DFT results

rhombohedral Sn3Pt3LaBa2 (R32) / HSE06 (remark: doubtful: the cell and its end members may not have kept one structure) / alloy formation enthalpy from the P-6m2 parent compounds BaPtSn and LaPtSn 39.71 meV per atom
rhombohedral Sn3Pt3La2Ba (R32) / HSE06 (remark: doubtful: the cell and its end members may not have kept one structure) / alloy formation enthalpy from the P-6m2 parent compounds BaPtSn and LaPtSn 40.34 meV per atom